MnBiNO (P4/nmm, #129), external pressure of 12 GPa
functional: PBEsol
total magnetic moment per atom: 0.14 μB/atom

manganese silicon nitride (R-3m, #166), in the MnCN2 lattice
functional: PBEsol
total magnetic moment per atom: 0.00 μB/atom

Lu3Co2Zn (P4/mmm, #123), in the Y3Co2Zn lattice
functional: PBEsol+SOC
total magnetic moment per atom: 0.11 μB/atom

Cr4TiSe8 (P-3m1, #164)
functional: HSE06
total magnetic moment per atom: 0.89 μB/atom

BaGdS2 (R-3m), -2.4% biaxial strain in the (0001) plane
functional: r2SCAN
total magnetic moment per atom: 1.77 μB/atom

LiMnBi (P4/nmm, #129), in the LiMnSb lattice
functional: LDA
total magnetic moment per atom: 1.22 μB/atom

TaNi7 (C2/m, #12)
functional: r2SCAN
total magnetic moment per atom: 0.26 μB/atom

Ti2ZrMoS8 (P2/m, #10), -1.5% [100] uniaxial strain
functional: r2SCAN+rVV10
total magnetic moment per atom: 0.14 μB/atom

MgVF6 (P4/mmm, #123), ordered P4/mmm structure with 33% unlike-atom pairs
functional: MVS
total magnetic moment per atom: 0.14 μB/atom

MnFe7 (Fm-3m, #225)
functional: HSE12s
total magnetic moment per atom: 3.31 μB/atom

Co2AlSi (Fm-3m, #225), antiferromagnetic order between adjacent (110) planes
functional: OFR2
total magnetic moment per atom: 0.00 μB/atom

FeCo15Ni4 (P4/mmm, #123), external pressure of 7.5 GPa
functional: vdW-DF2
total magnetic moment per atom: 1.46 μB/atom